Calculated properties

reaction Rh(MeCp)(chd)* → Rh(cyclo[C(CH2)CHCHCHCH])(chd)* + H* on Rh(111) precovered with 5.7 NH per nm², 1.57 nm² cell, chd: 1,3-cyclohexadiene; harmonic transition-state theory on rev-vdW-DF2 (remark: this method missed its lab check on clean surfaces' barriers; the barrier may be far too high, as the path may not begin at the reactant's lowest pose; may be too fast, as any rise to the separated fragments isn't counted); log10 of the forward rate constant in s⁻¹ (200 °C): 2.9; log10 of the forward rate constant in s⁻¹ (300 °C): 4.6; log10 of the forward rate constant in s⁻¹ (400 °C): 5.8
reaction Hf(CH3)Cp2* → Hf(CH3)(Cp)* + (Cp)* on Si-terminated HfSi(210) (axes b < c < a); harmonic transition-state theory on rev-vdW-DF2 (remark: this method missed its lab check on barriers); log10 of the forward rate constant in s⁻¹ (200 °C): 9.6; log10 of the forward rate constant in s⁻¹ (300 °C): 10.1; log10 of the forward rate constant in s⁻¹ (400 °C): 10.5; log10 of the backward rate constant in s⁻¹ (300 °C, per site at unit coverages): 5.4
reaction SiHCl3* → SiHCl2* + Cl* on Si-terminated MnP-type RhSi(011) (axes b < a < c) precovered with 7.6 Cl per nm², A = 1.58 nm²; harmonic transition-state theory on optB88-vdW//rev-vdW-DF2 (remark: the same calculation in rev-vdW-DF2 missed its lab check on clean surfaces' barriers; the layer rearranges into a higher form than its reference, and a lower one may exist; may be too fast, as any rise to the separated fragments isn't counted); log10 of the forward rate constant in s⁻¹ (200 °C): -11.0; log10 of the forward rate constant in s⁻¹ (300 °C): -7.0; log10 of the forward rate constant in s⁻¹ (400 °C): -4.2; log10 of the reaction probability per collision from the gas (300 °C, if the layer doesn't block it): -19.3
the reaction Hf(CH3O)(MeCp)2(CH3)* → Hf(cyclo[C(CH2)CHCHCHCH])(CH3O)(MeCp)(CH3)* + H* on Hf/N-terminated HfN(100); harmonic transition-state theory on rev-vdW-DF2 (remark: this method missed its lab check on barriers); log10 of the forward rate constant in s⁻¹ (200 °C): 1.3; log10 of the forward rate constant in s⁻¹ (300 °C): 3.1; log10 of the forward rate constant in s⁻¹ (400 °C): 4.4; log10 of the reaction probability per collision from the gas (300 °C): 0.0
IrF dissociation step (IrF(a) → Ir(a) + F(a)) on Ir(111) with an existing boron adlayer of 23.3 atoms/nm², A = 1.03 nm²; harmonic transition-state theory on optB88-vdW//rev-vdW-DF2 (remark: the same calculation in rev-vdW-DF2 missed its lab check on clean surfaces' barriers; the surface itself rearranges; the search may have missed a lower arrangement of the layer); log10 of the forward rate constant in s⁻¹ (200 °C): -0.1; log10 of the forward rate constant in s⁻¹ (300 °C): 2.1; log10 of the forward rate constant in s⁻¹ (400 °C): 3.6; log10 of the backward rate constant in s⁻¹ (300 °C, per site at unit coverages): -6.8
the reaction HCOOH* → HCO* + OH* on Ru(0001) precovered with 1.3 dmbd per nm², 1.59 nm² cell, dmbd: 2,3-dimethylbutadiene; harmonic transition-state theory on RPBE//rev-vdW-DF2; log10 of the forward rate constant in s⁻¹ (200 °C): 6.6; log10 of the forward rate constant in s⁻¹ (300 °C): 7.6; log10 of the forward rate constant in s⁻¹ (400 °C): 8.3
reaction Ti(CH3)2Cp2* → Ti(CH3)2(Cp)* + (Cp)* on Si-terminated C54-TiSi2(111) precovered with 8.8 Cl per nm², A = 1.82 nm²; harmonic transition-state theory on r²SCAN+rVV10//rev-vdW-DF2 (remark: the same calculation in rev-vdW-DF2 missed its lab check on clean surfaces' barriers; the surface itself rearranges; the layer rearranges into a lower form than its reference; the barrier may be far too high, as the path may not begin at the reactant's lowest pose; counts from the reactant's rearranged layer; the top may be too high, as its layer is in a higher form than the reactant's; may include a further rebuilding of the surface; a lower path may have been missed; only an estimate, as no saddle converged; may be too fast, as any rise to the separated fragments isn't counted); log10 of the forward rate constant in s⁻¹ (200 °C): -10.0; log10 of the forward rate constant in s⁻¹ (300 °C): -6.0; log10 of the forward rate constant in s⁻¹ (400 °C): -3.1
the reaction Al(N(CH3)2)3Cl* → Al(N(CH3)2)3* + Cl* on Al-terminated Ni2Al3(10-11); harmonic transition-state theory on r²SCAN+rVV10//rev-vdW-DF2 (remark: the same calculation in rev-vdW-DF2 missed its lab check on barriers); log10 of the forward rate constant in s⁻¹ (200 °C): 4.9; log10 of the forward rate constant in s⁻¹ (300 °C): 6.5; log10 of the forward rate constant in s⁻¹ (400 °C): 7.6; log10 of the backward rate constant in s⁻¹ (300 °C, per site at unit coverages): 1.2
elementary step NH₃* + O* → NH₂* + OH* on Pt(111); harmonic transition-state theory on optB88-vdW//rev-vdW-DF2 (remark: the same calculation in rev-vdW-DF2 missed its lab check on barriers; the saddle is mainly another motion than the bond's breaking); log10 of the forward rate constant in s⁻¹ (200 °C, per site at unit coverages): -5.2; log10 of the forward rate constant in s⁻¹ (300 °C, per site at unit coverages): -1.9; log10 of the forward rate constant in s⁻¹ (400 °C, per site at unit coverages): 0.4; log10 of the backward rate constant in s⁻¹ (300 °C, per site at unit coverages): 4.2
*Al(C₂H₅)₂ → *Al(C₂H₅) + *C₂H₅ on the Al-terminated (100) facet of NiAl; harmonic transition-state theory on RPBE//rev-vdW-DF2; log10 of the forward rate constant in s⁻¹ (200 °C): 11.5; log10 of the forward rate constant in s⁻¹ (300 °C): 11.6; log10 of the forward rate constant in s⁻¹ (400 °C): 11.7; log10 of the backward rate constant in s⁻¹ (300 °C, per site at unit coverages): 2.5
Mo(321): BH₂OC(CH₃)(CHC(CH₃)(O))* -> BHOC(CH₃)(CHC(CH₃)(O))* + H*; harmonic transition-state theory on optB88-vdW//rev-vdW-DF2 (remark: the same calculation in rev-vdW-DF2 missed its lab check on barriers; a lower, chelated state may have been missed); log10 of the forward rate constant in s⁻¹ (200 °C): 11.5; log10 of the forward rate constant in s⁻¹ (300 °C): 11.8; log10 of the forward rate constant in s⁻¹ (400 °C): 12.0
dissociation of adsorbed Al(N(CH₃)₂)(Cp) into adsorbed Al(N(CH₃)₂) and adsorbed Cp on the Al/Ru-terminated RuAl(110) surface; harmonic transition-state theory on RPBE//rev-vdW-DF2 (remark: an adsorbate's ring lies on the surface, and has nearly left its metal); log10 of the forward rate constant in s⁻¹ (200 °C): 13.0; log10 of the forward rate constant in s⁻¹ (300 °C): 13.1; log10 of the forward rate constant in s⁻¹ (400 °C): 13.1
the reaction SiH3CH3* → SiH2CH3* + H* on Si-terminated NbSi2(10-12) precovered with 7.8 CH3 per nm², 1.53 nm² cell; harmonic transition-state theory on r²SCAN+rVV10//rev-vdW-DF2 (remark: the same calculation in rev-vdW-DF2 missed its lab check on clean surfaces' barriers; the surface itself rearranges; the barrier may be far too high, as the path may not begin at the reactant's lowest pose; the layer rearranges into a higher form than its reference, and a lower one may exist; may include a further rebuilding of the surface); log10 of the forward rate constant in s⁻¹ (200 °C): 8.2; log10 of the forward rate constant in s⁻¹ (300 °C): 8.5; log10 of the forward rate constant in s⁻¹ (400 °C): 8.8
SiH₂I₂(a) → SiH₂I(a) + I(a) on Si-terminated TaSi₂(101̄2) predosed to a coverage of 9.2 Cl atoms/nm², A = 1.53 nm²; harmonic transition-state theory on rev-vdW-DF2 (remark: this method missed its lab check on clean surfaces' barriers; the surface itself rearranges; the layer rearranges into a lower form than its reference; it may split as it lands; the layer has a lower arrangement that the search missed; the barrier may be too high, as the path starts above the reactants' lowest state; counts from the reactant's rearranged layer; the top may be too high, as its layer is in a higher form than the reactant's; may include a further rebuilding of the surface; the layer is metastable; DFT didn't follow the whole path); log10 of the forward rate constant in s⁻¹ (200 °C): -14.5; log10 of the forward rate constant in s⁻¹ (300 °C): -10.0; log10 of the forward rate constant in s⁻¹ (400 °C): -6.7
elementary step SiH₃CH₃* ⟶ CH₃* + SiH₃* on NiSi₂(111) (Si termination) precovered with 1.7 PF₃/nm², A = 1.15 nm²; harmonic transition-state theory on RPBE//rev-vdW-DF2 (remark: the reactant is unbound in this method, so this means little); log10 of the forward rate constant in s⁻¹ (200 °C): -8.5; log10 of the forward rate constant in s⁻¹ (300 °C): -5.1; log10 of the forward rate constant in s⁻¹ (400 °C): -2.7
the reaction Al(EtCp)I* → AlI* + (EtCp)* on Al/Ir-terminated IrAl(110); harmonic transition-state theory on rev-vdW-DF2 (remark: this method missed its lab check on barriers; an adsorbate's ring lies on the surface, and has nearly left its metal); log10 of the forward rate constant in s⁻¹ (200 °C): 10.4; log10 of the forward rate constant in s⁻¹ (300 °C): 10.9; log10 of the forward rate constant in s⁻¹ (400 °C): 11.3
reaction MoH2(cyclo[CCHCHCHCH])(Cp)* → MoH2(Cp)* + cyclo[CCHCHCHCH]* on Si-terminated Mo5Si3(110); harmonic transition-state theory on optB88-vdW//rev-vdW-DF2 (remark: the same calculation in rev-vdW-DF2 missed its lab check on barriers); log10 of the forward rate constant in s⁻¹ (200 °C): 8.4; log10 of the forward rate constant in s⁻¹ (300 °C): 9.2; log10 of the forward rate constant in s⁻¹ (400 °C): 9.8; log10 of the backward rate constant in s⁻¹ (300 °C, per site at unit coverages): 1.0
the reaction SiHCl3* → SiHCl2* + Cl* on Si-terminated tetragonal WSi2(112) precovered with 8.0 Cl per nm², 1.24 nm² cell; harmonic transition-state theory on optB88-vdW//rev-vdW-DF2 (remark: the same calculation in rev-vdW-DF2 missed its lab check on clean surfaces' barriers; the surface itself rearranges; the layer rearranges into a lower form than its reference; the layer has a lower arrangement that the search missed; counts from the reactant's rearranged layer; the top may be too high, as its layer is in a higher form than the reactant's; may include a further rebuilding of the surface); log10 of the forward rate constant in s⁻¹ (200 °C): -28.2; log10 of the forward rate constant in s⁻¹ (300 °C): -21.2; log10 of the forward rate constant in s⁻¹ (400 °C): -16.3
the reaction SiH2Cl* → SiHCl* + H* on Si/Ti-terminated Ti5Si3(0001); harmonic transition-state theory on rev-vdW-DF2 (remark: this method missed its lab check on barriers; the program warned about an electronic state); log10 of the forward rate constant in s⁻¹ (200 °C): 9.3; log10 of the forward rate constant in s⁻¹ (300 °C): 9.9; log10 of the forward rate constant in s⁻¹ (400 °C): 10.4; log10 of the backward rate constant in s⁻¹ (300 °C, per site at unit coverages): 2.6
surface reaction SiH₃Br_ads → SiH₂Br_ads + H_ads on tetragonal MoSi₂(110) terminated by both Mo and Si atoms; harmonic transition-state theory on RPBE//rev-vdW-DF2 (remark: it probably has a faster way to split; the saddle is mainly another motion than the bond's breaking; further bonds break past the saddle); log10 of the forward rate constant in s⁻¹ (200 °C): 8.0; log10 of the forward rate constant in s⁻¹ (300 °C): 8.9; log10 of the forward rate constant in s⁻¹ (400 °C): 9.6; log10 of the backward rate constant in s⁻¹ (300 °C, per site at unit coverages): 8.8; log10 of the reaction probability per collision from the gas (300 °C): -0.4
reaction NH* → H* + N* on Al/Co-terminated CoAl(110) precovered with 6.6 AlCl per nm², A = 0.91 nm²; harmonic transition-state theory on RPBE//rev-vdW-DF2 (remark: the barrier may be too high, as the path starts above the reactants' lowest state; the layer rearranges into a higher form than its reference, and a lower one may exist); log10 of the forward rate constant in s⁻¹ (200 °C): -3.3; log10 of the forward rate constant in s⁻¹ (300 °C): -0.3; log10 of the forward rate constant in s⁻¹ (400 °C): 1.7; log10 of the backward rate constant in s⁻¹ (300 °C, per site at unit coverages): -0.4
reaction Si2Cl6* → 2 SiCl3* on Co/Si-terminated CoSi(100) precovered with 20.5 Co per nm², A = 1.17 nm²; harmonic transition-state theory on r²SCAN+rVV10//rev-vdW-DF2 (remark: the same calculation in rev-vdW-DF2 missed its lab check on clean surfaces' barriers; the energy of spin polarization is rev-vdW-DF2's; it may split as it lands; the path may rise further; only an estimate, as no saddle converged; the slab's lower magnetic state isn't used; may be too fast, as any rise to the separated fragments isn't counted; further bonds break past the saddle); log10 of the forward rate constant in s⁻¹ (200 °C): 12.2; log10 of the forward rate constant in s⁻¹ (300 °C): 12.2; log10 of the forward rate constant in s⁻¹ (400 °C): 12.2
reaction Mo(N(CH3)2)2N* → Mo(N(CH3)2)2* + N* on Mo/N-terminated β-Mo2N(001); harmonic transition-state theory on r²SCAN+rVV10//rev-vdW-DF2 (remark: the same calculation in rev-vdW-DF2 missed its lab check on barriers); log10 of the forward rate constant in s⁻¹ (200 °C): -2.6; log10 of the forward rate constant in s⁻¹ (300 °C): 0.2; log10 of the forward rate constant in s⁻¹ (400 °C): 2.2; log10 of the backward rate constant in s⁻¹ (300 °C, per site at unit coverages): 2.2
reaction Zr(MeCp)2(CH3)* → Zr(MeCp)(CH3)* + (MeCp)* on Al-terminated D023-ZrAl3(110); harmonic transition-state theory on RPBE//rev-vdW-DF2 (remark: the barrier may be far too high, as the path may not begin at the reactant's lowest pose; an earlier saddle may be higher); log10 of the forward rate constant in s⁻¹ (200 °C): 2.9; log10 of the forward rate constant in s⁻¹ (300 °C): 4.8; log10 of the forward rate constant in s⁻¹ (400 °C): 6.2; log10 of the backward rate constant in s⁻¹ (300 °C, per site at unit coverages): -0.5
the reaction Co(CO)2(NO)* → Co(CO)(NO)* + CO* on Co/Si-terminated CoSi2(110); harmonic transition-state theory on rev-vdW-DF2 (remark: this method missed its lab check on barriers; the saddle has no imaginary mode on a rigid slab); log10 of the forward rate constant in s⁻¹ (200 °C): 12.3; log10 of the forward rate constant in s⁻¹ (300 °C): 12.3; log10 of the forward rate constant in s⁻¹ (400 °C): 12.3; log10 of the backward rate constant in s⁻¹ (300 °C, per site at unit coverages): 8.0
the reaction MoO2Br2* → MoO2Br* + Br* on Si-terminated Mo3Si(110) precovered with 17.7 Mo per nm², 1.35 nm² cell; harmonic transition-state theory on optB88-vdW//rev-vdW-DF2 (remark: the same calculation in rev-vdW-DF2 missed its lab check on clean surfaces' barriers; it may split as it lands; may be too fast, as any rise to the separated fragments isn't counted); log10 of the forward rate constant in s⁻¹ (200 °C): 12.0; log10 of the forward rate constant in s⁻¹ (300 °C): 12.1; log10 of the forward rate constant in s⁻¹ (400 °C): 12.1
iodine transfer from cyclo[C(CH₂CH₃)(SiI)CHCHCHCH]* to the Ni/Si-terminated NiSi(010) surface (axes b < a < c), giving cyclo[C(CH₂CH₃)(Si)CHCHCHCH]* + I*; harmonic transition-state theory on r²SCAN+rVV10//rev-vdW-DF2 (remark: the same calculation in rev-vdW-DF2 missed its lab check on barriers; the saddle has no imaginary mode on a rigid slab); log10 of the forward rate constant in s⁻¹ (200 °C): 12.2; log10 of the forward rate constant in s⁻¹ (300 °C): 12.2; log10 of the forward rate constant in s⁻¹ (400 °C): 12.2; log10 of the backward rate constant in s⁻¹ (300 °C, per site at unit coverages): 10.7
Rh(CH₂CHCH₂)(CO)₂(ad) → Rh(CH₂CHCH)(CO)₂(ad) + H(ad) on Al/Rh-terminated RhAl(110) precovered with CH₂CHCH₂ at 2.0 × 10¹⁴ cm⁻², A = 1.01 nm²; harmonic transition-state theory on RPBE//rev-vdW-DF2 (remark: may be too fast, as any rise to the separated fragments isn't counted); log10 of the forward rate constant in s⁻¹ (200 °C): 3.8; log10 of the forward rate constant in s⁻¹ (300 °C): 5.5; log10 of the forward rate constant in s⁻¹ (400 °C): 6.7; log10 of the reaction probability per collision from the gas (300 °C, if the layer doesn't block it): -8.5
cleavage of CC(O)CHC(CF)O* into CC(O)CHC(C)O* and F* on Al/Cu-terminated η2-CuAl(001) (setting with b shortest and a longest); harmonic transition-state theory on optB88-vdW//rev-vdW-DF2 (remark: the same calculation in rev-vdW-DF2 missed its lab check on barriers; the surface itself rearranges); log10 of the forward rate constant in s⁻¹ (200 °C): 12.8; log10 of the forward rate constant in s⁻¹ (300 °C): 12.9; log10 of the forward rate constant in s⁻¹ (400 °C): 13.0; log10 of the backward rate constant in s⁻¹ (300 °C, per site at unit coverages): -6.6
reaction NiCp(NO)* → Ni(Cp)* + NO* on Ni-terminated δ-Ni2Si(100) (axes b < a < c) precovered with 3.8 Cl per nm², A = 1.05 nm²; harmonic transition-state theory on RPBE//rev-vdW-DF2 (remark: the layer rearranges into a higher form than its reference, and a lower one may exist; an adsorbate's ring lies on the surface, and has nearly left its metal; may be too fast, as any rise to the separated fragments isn't counted); log10 of the forward rate constant in s⁻¹ (200 °C): 9.1; log10 of the forward rate constant in s⁻¹ (300 °C): 9.9; log10 of the forward rate constant in s⁻¹ (400 °C): 10.4